1. rock-salt YbSe: r2SCAN+rVV10 5d orbital population per Yb atom (occupied states) 1.7, 4f orbital population per Yb atom (occupied states) 13.8, E_F-referenced center of mass of the occupied Yb 4f partial DOS -0.25 eV, 4p orbital population per Se atom (occupied states) 4.5, E_F-referenced center of mass of the occupied Se 4p partial DOS -4.30 eV
2. La6RhBr10 [P-1]: r2SCAN+rVV10 4p orbital population per Br atom (occupied states) 5.3, Br 4p-band center vs. VBM (occupied states) -5.19 eV
3. Fe2ScSnO6 [P1]: r2SCAN+U 3d orbital population per Fe atom (occupied states) 5.9, Fe 3d-band center vs. VBM (occupied states) -5.05 eV, 3d orbital population per Sc atom (occupied states) 1.2, Sc 3d-band center vs. VBM (occupied states) -4.47 eV, 5s orbital population per Sn atom (occupied states) 0.6, Sn 5s-band center vs. VBM (occupied states) -7.93 eV
4. WNi2RhPt2 [Pmc21]: r²SCAN 5d orbital population per W atom (occupied states) 4.8, E_F-referenced center of mass of the occupied W 5d partial DOS -3.83 eV, 3d orbital population per Ni atom (occupied states) 8.8, E_F-referenced center of mass of the occupied Ni 3d partial DOS -1.99 eV, 4d orbital population per Rh atom (occupied states) 8.2, E_F-referenced center of mass of the occupied Rh 4d partial DOS -3.46 eV
5. La3YAl8 [P3m1]: r²SCAN 3p orbital population per Al atom (occupied states) 2.1, E_F-referenced center of mass of the occupied Al 3p partial DOS -2.79 eV
6. C6H6FeN3O2S [P-1]: r2SCAN+rVV10 3d orbital population per Fe atom (occupied states) 6.5, Fe 3d-band center vs. VBM (occupied states) -1.84 eV, 2p orbital population per C atom (occupied states) 2.8, C 2p-band center vs. VBM (occupied states) -4.92 eV, 2p orbital population per O atom (occupied states) 3.9, O 2p-band center vs. VBM (occupied states) -6.17 eV
7. AgInSn [P1]: r²SCAN 4d orbital population per Ag atom (occupied states) 9.7, E_F-referenced center of mass of the occupied Ag 4d partial DOS -5.47 eV, 5s orbital population per In atom (occupied states) 1.4, E_F-referenced center of mass of the occupied In 5s partial DOS -5.02 eV, 5p orbital population per In atom (occupied states) 1.9, E_F-referenced center of mass of the occupied In 5p partial DOS -3.58 eV
8. Pb2Mo(PO4)(P2O7) [P21/c]: r2SCAN+U 3p orbital population per P atom (occupied states) 1.1, P 3p-band center vs. VBM (occupied states) -6.25 eV, 2p orbital population per O atom (occupied states) 5.0, O 2p-band center vs. VBM (occupied states) -4.01 eV
9. LaPd2Au3 [P6/mmm]: r²SCAN 5d orbital population per La atom (occupied states) 1.9, E_F-referenced center of mass of the occupied La 5d partial DOS -3.30 eV, 4f orbital population per La atom (occupied states) 0.2, E_F-referenced center of mass of the occupied La 4f partial DOS -2.51 eV, 4d orbital population per Pd atom (occupied states) 9.4, E_F-referenced center of mass of the occupied Pd 4d partial DOS -2.84 eV
10. NdCo3Ga2 [P6/mmm]: r²SCAN 5d orbital population per Nd atom (occupied states) 2.4, E_F-referenced center of mass of the occupied Nd 5d partial DOS -2.74 eV, 3d orbital population per Co atom (occupied states) 7.8, E_F-referenced center of mass of the occupied Co 3d partial DOS -2.31 eV, 4s orbital population per Ga atom (occupied states) 1.1, E_F-referenced center of mass of the occupied Ga 4s partial DOS -7.24 eV
11. Mg3Pd2Zn7 [R-3m]: r²SCAN 4d orbital population per Pd atom (occupied states) 9.6, E_F-referenced center of mass of the occupied Pd 4d partial DOS -3.11 eV, 3d orbital population per Zn atom (occupied states) 10, E_F-referenced center of mass of the occupied Zn 3d partial DOS -7.69 eV
12. Mg4RhIrIn2 [P-6m2]: r²SCAN 5p orbital population per In atom (occupied states) 2.7, E_F-referenced center of mass of the occupied In 5p partial DOS -2.97 eV
13. C13H12ClNO [P21]: r2SCAN+rVV10 2p orbital population per N atom (occupied states) 3.5, N 2p-band center vs. VBM (occupied states) -6.62 eV, 3p orbital population per Cl atom (occupied states) 5.7, Cl 3p-band center vs. VBM (occupied states) -0.68 eV
14. Ge3SeS2 [P21/m]: r2SCAN+rVV10 4s orbital population per Ge atom (occupied states) 1.8, Ge 4s-band center vs. VBM (occupied states) -7.24 eV, 4p orbital population per Ge atom (occupied states) 2.0, 4p orbital population per Se atom (occupied states) 4.3, Se 4p-band center vs. VBM (occupied states) -3.48 eV, 3p orbital population per S atom (occupied states) 4.5
15. MgZn2Fe3O8 [R-3m]: r2SCAN+U 3d orbital population per Zn atom (occupied states) 9.9, E_F-referenced center of mass of the occupied Zn 3d partial DOS -4.84 eV, 3d orbital population per Fe atom (occupied states) 5.6, E_F-referenced center of mass of the occupied Fe 3d partial DOS -6.03 eV, 2p orbital population per O atom (occupied states) 5.2, E_F-referenced center of mass of the occupied O 2p partial DOS -3.17 eV
16. ScAlGe [Pnma]: r²SCAN 4p orbital population per Ge atom (occupied states) 3.1, E_F-referenced center of mass of the occupied Ge 4p partial DOS -3.97 eV